Within r2SCAN+rVV10, yttrium and tantalum co-doped HfO2, monoclinic P21/c polymorph, 6.25% and 6.25% of cation sites respectively (epitaxial constraint: polar phase (001), biaxial strain -2%, orientation of lowest energy for this phase, 1 SQS, Hf28Y2Ta2O64) is found to have a mean Bader charge of Ta of 3.04 e.